| Compound | Symmetry | Case | Theory | Remark | Result |
|---|---|---|---|---|---|
| gas-phase dissociation Ir(allyl)(CO)3⁻ (rearranged) → Ir(CO)3⁻ + allyl | - | - | ωB97M-V//ωB97X-D3(BJ) | not checked against measurements | dissociation energy (T = 0 K) 1.12 eV |
| C49 titanium disilicide | #63 | crystal structure from r2SCAN, cell edges a, c, b in order of increasing length | r2SCAN + Boltzmann transport with a constant mean free path | this method missed its lab check; the bands' parts of the mean Hall coefficient nearly cancel, so unequal scattering could change even its sign; so anisotropic that a polycrystal's value can lie far from the mean | apparent carrier conc. n_Hall at 295 K (from magnitude of avg. R_H) 1.90 ×10²² cm⁻³; Hall mobility at 295 K normalized to a 1 nm mean free path 1.44 cm² V⁻¹ s⁻¹ |
| the aqueous conversion of [Mn(C3H4N2)(H2O)5]²⁺ (octahedral, sextet, ligand bound by 1 ring N, protonated at ring N) to [Mn(C3H4N2)(H2O)4]²⁺ (trigonal bipyramidal, sextet, ligand bound by 1 ring N, protonated at ring N) | - | balanced by liquid water; ligand, in any protonation state: imidazole | r2SCAN-D4/SMD//B3LYP-D4 with no outer waters | not checked against measurements | standard Gibbs free energy change at 25 °C 10.4 kJ mol⁻¹ |
| aluminum-doped monoclinic Hf0.5Zr0.5O2, S.G. P21/c, 6.25% cation-site doping, O-site vacancies 1.56% compensating and 1.56% uncompensated | - | fully relaxed, single Hf15Zr15Al2O62 SQS | PBEsol | not checked against measurements | E − E_Pca2_1 -30.3 meV per formula unit |